At the DFT-PBEsol level, Hf2N2O (space group C2/c) shows an energy relative to the P2/c ordering of -28.00 meV/atom.